Computed values

We ran DFT (r2SCAN) on Cr₂Ti (space group Fd3̄m) (+1.5% biaxial strain in the (001) plane) and found that its density of states within about 0.2 eV of the Fermi level is 0.490 states/eV per atom, its energy relative to the unstrained cell is 5.143 meV/atom and its mean in-plane stress, positive in tension is 4.039 GPa.

We ran AM05 on N₂NbY (space group P6₃/mmc) and found that its density of states within about 0.2 eV of the Fermi level is 0.021 states/eV per atom.